Calculated properties

| compound | symmetry | system | method | remark | result |
|---|---|---|---|---|---|
| ordered Mg$_{0.25}$Cd$_{0.75}$Po | No. 121 | $\mathrm{Ag_{Mg}}$ defect, 1 in every 4 substituted | TPSS | doubtful: it includes the strain energy of another functional's geometry | substitutional energy 1.98 eV |
| CdCl$_{6}$CrTl | No. 149 | (11$\bar{2}$0) facet, 13.0 Å thick layer | HSE06 | - | largest atomic spin magnetic moment 2.874 μB |
| ordered MoS$_{1.5}$Se$_{0.5}$ | No. 160 | - | optB86b-vdW | - | theoretical energy gap between occupied and unoccupied states 0.199 eV |
| double perovskite strontium aluminum tantalate | - | $\mathrm{In_{Sr}}$ defect, doped with 25% indium | r2SCAN+rVV10 | doubtful | M$_{tot}$ per cell 0.375 μB; largest atomic spin magnetic moment 0.125 μB |
| AgY$_{4}$ | No. 139 | - | WC | - | density of states within about 0.2 eV of the Fermi energy 1.512 states/eV per atom |
| BiSb$_{3}$Se$_{4}$Te$_{2}$ | - | $\mathrm{Br_{Te}}$ defect (next to 1 Bi and 5 Sb) in a sheet, 1 in every 4 substituted | r2SCAN | - | work function 4.61 eV |
| BrRhTe | No. 156 | - | LDA+SOC | - | hole effective mass m$_{h}$* harmonically averaged over directions 0.929 m0; shear modulus (VRH average) 17.84 GPa; E$_{Hill}$ 45.96 GPa; elastic stiffness constant C$_{11}$ 105.8 GPa; elastic stiffness constant C$_{12}$ 39.80 GPa |
| PdGa3 | Cmcm | - | r2SCAN | - | average volume per atom 16.5 Å³ per atom |
| Cr$_{3}$HfN$_{6}$Ti$_{2}$ | No. 156 | - | PBEsol+DMFT | - | largest local d moment surviving at long times in the paramagnet 2.679 μB; largest unscreened (instantaneous) d-shell local moment 2.953 μB |
| Sn2GeTe4 | P-1 | - | r2SCAN+rVV10+SOC | - | density of states within about 0.4 eV of the Fermi energy 0.377 states/eV per atom |
| NpNi2Ge2 | I4/mmm | (100) surface, 8.0 Å film | PBEsol+SOC | not the ground state | work function 4.10 eV |
| Co$_{5}$Ni$_{4}$Ru | No. 6 | - | PBEsol | - | density of states within about 0.4 eV of the Fermi energy 1.141 states/eV per atom; spin polarisation near the Fermi level -33.54 %; largest atomic spin magnetic moment 1.813 μB |
| scandium(III) telluride | No. 12 | - | LDA | - | density of states within about 0.2 eV of the Fermi energy 0.069 states/eV per atom |
| Cd$_{2}$MgSe$_{2}$Te | No. 156 | (11$\bar{2}$0) facet, 8.7 Å thick layer | PET-OMAD-S (machine-learned potential) | - | specific surface energy 0.31 J/m^2 |
| GaNiPdSc | No. 216 | $\mathrm{Ti_{Sc}}$ defect, 1 in every 8 substituted | r2SCAN+SOC | - | density of states within about 0.4 eV of the Fermi energy 0.579 states/eV per atom |
| CrRh$_{2}$ | No. 194 | (0001) facet, 12.7 Å thick layer | r2SCAN | - | work function 4.51 eV |